Computed values

| crystal | symmetry | case | theory | volume [Å³ per atom] |
|---|---|---|---|---|
| CuMo8 intermetallic | I4/mmm, tetragonal | +0.5% uniaxial strain along [110] | GGA-PBEsol | 15.0 |
| Ta6HfRu intermetallic | I4/mmm, tetragonal | - | r²SCAN | 17.7 |
| In3NAs2 | P3m1, trigonal | - | r²SCAN | 23.9 |
| GaBP2 | P-4m2, tetragonal | - | optB88-vdW | 16.3 |
| Co4ZnGa3 intermetallic | R-3m, rhombohedral | - | GGA-PBEsol | 11.4 |
| CaTiGe2O7 | C2 | - | r²SCAN | 12.4 |
| bromoform (CHBr3) | P63, hexagonal | at 2 GPa | HSE06+D3 | 21.6 |
| LaPd2Al2 intermetallic | P4/nmm, tetragonal | - | GGA-PBEsol | 19.2 |